Computed values

At the r²SCAN+rVV10 level, the reaction Si3H8(g) + H* → Si2H5* + SiH4(g) (exchange with a surface group; the molecule's Si atom gives one of its own H atoms to the leaving group, and takes the surface's) at a surface Si atom that is rebonded to a step on H/Si(001)-(2×1) with rebonded SB-type steps (slab model with a 4.73 nm² lateral cell) shows a product-state bond length of the newly formed Si–Si bond of 2.34 Å and a d(Si-H) of the new bond, product of 1.49 Å.